{"compound": "amorphous MoO3 with 4.1 OH per nm² (a model of molybdenum's native oxide)", "system": "MoO2Cl2 adsorbed on a full inhibitor layer of butanethiol (bound by BuSH + OH* → C4H9S* + H2O; 4.1 per nm²), less one molecule per cell,, 1.46 nm² cell", "method": "r2SCAN+rVV10", "remark": "not checked against measurements; one patch of a glass that a learned potential made", "energy of molecular adsorption, with negative values meaning bound [eV]": -1.00}